{"compound": "α-Al2O3", "space_group": "R-3c", "system": "Ir on Al's site, charge +3, spin 3/2, about C3 symmetry, nucleus: O with 3 Al at 1.92 to 2.15 Å and 1 Ir at 1.94 Å, 1.94 Å from the atom with the most spin, mean of 3 alike", "method": "PBEsol on HSE06 geometries", "a_iso(¹⁷O) [MHz]": -1.28, "¹⁷O dipolar hyperfine coupling T (A∥ = a_iso + 2T) [MHz]": -3.75, "¹⁷O CQ [MHz]": -4.00, "∫(ρ↑ − ρ↓) dV over the atom's Voronoi cell [electrons]": 0.113}